formula & space group & method & incompressibility [GPa] \\
\hline
Hf$_2$In$_2$N (hafnium indium nitride) & R$\bar{3}$m, #166 & PBEsol & 120 \\
ZnTl$_2$Se$_4$ (zinc thallium selenide) & I$\bar{4}$2m, #121 & LDA & 36 \\
In$_4$AlGaP$_2$As$_4$ & Cm, #8 & SevenNet-l3i5+D3(BJ) (machine-learned potential) & 60 \\
ZnAlGaSe$_2$STe & P1, #1 & HISS & 45 \\
TaNbMoP3 & R3 & PBEsol & 216 \\
LiIn$_2$BiI$_6$ (lithium indium bismuth iodide) & R3, #146 & PBEsol & 9 \\
CaMgAsN3 & P21 & PET-OMat-S (machine-learned potential) & 113 \\
Zr-V-Au compound Zr$_3$V$_3$Au$_2$ & R32, #155 & PBEsol & 155 \\
V-Cr-W-Pt compound VCr$_2$W$_3$Pt$_6$ & C2/m, #12 & PBEsol & 275 \\
W-Ni compound WNi$_3$ & I4/mmm, #139 & PBEsol & 277 \\
Co-Pt compound CoPt$_3$ & C2/m, #12 & PBEsol & 268 \\
Nb2CSi & Imm2 & PET-MAD-S 1.6 (machine-learned potential) & 213 \\
CaAlF$_6$ (calcium aluminum fluoride) & Fm$\bar{3}$m, #225 & PBEsol & 60 \\
Ba-Ca-Mg compound BaCaMg & P4/nmm, #129 & PBEsol & 16 \\
Cs$_2$PdF$_3$Cl & Amm2, #38 & PBEsol & 16 \\
Sc3In2GaN6 & P2/m & PET-OMAD-S (machine-learned potential) & 192 \\